At the r2SCAN+SOC level, the (110) surface plane of TaNb4Mo5 [P4/mmm] (4.5 Å thick film) shows a WF of 4.4 eV.
According to HSE06, the (100) surface of TiCu4 [Pnma] (6.7 Å film) has a WF of 4.1 eV.
According to r2SCAN+rVV10, the (010) surface of CoNiSi2 [Pmc21] (5.8 Å film) has a WF of 4.4 eV.
According to HSE06, the (001) surface plane of BaSr2Pd [Cmcm] (15.5 Å thick film) has a WF of 2.4 eV.
At the optB88-vdW level, the (010) surface plane of Sr2ZnGeN [P2_1/m] (5.6 Å thick film) shows a WF of 2.8 eV.
At the PBEsol level, the (10-10) surface plane of La6AlTe2 [P-62m] (22.4 Å thick film) shows a WF of 3.0 eV.
According to HSE06, the (10-11) surface plane of Ti2PdCu2Zn2 [R-3m] (10.8 Å thick film) (remark: doubtful) has a WF of 3.8 eV.
According to PBEsol, the (100) surface plane of YHf2Zr3N6 [C2/m] (20.6 Å thick film) has a WF of 2.4 eV.
According to HSEsol, the (100) surface plane of Ag2CuSnSe4 [I-4] (8.8 Å thick film) has a WF of 5.5 eV.
According to HSE06, the (001) surface plane of Pd4Au [Immm] (20.8 Å thick film) has a WF of 5.1 eV.
At the r2SCAN+SOC level, the (001) surface of Mg2IrZn2 [C2/c] (13.2 Å film) shows a WF of 3.7 eV.
At the HSE06 level, the (11-20) surface plane of LaPdSi [P6_3/mmc] (4.2 Å thick film) shows a WF of 3.6 eV.
At the optB88-vdW level, the (110) surface of SrMg2Y [P4/mmm] (8.4 Å film) shows a WF of 2.1 eV.
At the HISS level, the (11-20) surface plane of Ru2Ni2Cu3 [R3m] (5.1 Å thick film) (remark: doubtful: the cells may be in different spin or electronic states, so their differences needn't come from the stated change) shows a WF of 4.3 eV.
At the r2SCAN level, the (110) surface plane of LaScAl2 [P4/mmm] (7.5 Å thick film) shows a WF of 3.4 eV.
At the r2SCAN level, a (100) film of CrP (about 9 Å thick, with V for the outermost Cr) (remark: doubtful) shows a WF of 4.4 eV.
At the AM05 level, the (11-20) surface plane of Sn3P4 [R-3m] (8.2 Å thick film) shows a WF of 4.6 eV.
At the vdW-DF level, the (101) surface plane of TaCo4Al5 [P4/mmm] (11.1 Å thick film) shows a WF of 3.9 eV.
According to r2SCAN+D3(BJ), the (001) surface plane of UTcC2 [Pnma] (5.5 Å thick film) has a WF of 4.8 eV.
According to MS-B86bl, the (001) surface plane of CaIr4Si2 [P4_2/mnm] (9.6 Å thick film) has a WF of 4.5 eV.
According to r2SCAN, a (110) film of TiV2Mo (approximately 9 Å thick, with Ta on the outermost Ti sites) has a WF of 4.8 eV.
According to HISS, a (10-10) film of YPt2Sn (approximately 12 Å thick, with Pd on the outermost Pt sites) has a WF of 3.4 eV.
According to SG4, the (001) surface plane of Cu5Zn6 [Immm] (11.3 Å thick film) has a WF of 4.5 eV.
According to r2SCAN, the (11-20) surface plane of rhombohedral nickel monosulfide (14.1 Å thick film) has a WF of 5.4 eV.